- O at an interstitial site in amorphous In-Zn oxide (In:Zn = 2:1 at. ratio), charge -1, with O bonded to Zn at 1.97 Å, Zn at 2.05 Å, In at 2.17 Å: r2SCAN (remark: a learned potential made the glass) net Bader charge of that oxygen atom -0.97 e
- interstitial O in amorphous In-Zn oxide (In:Zn = 5:1), charge -1, with O bonded to Zn at 1.97 Å, Zn at 2.10 Å, In at 2.17 Å, In at 2.19 Å: r2SCAN (remark: a learned potential made the glass) net Bader charge of that oxygen atom -1.30 e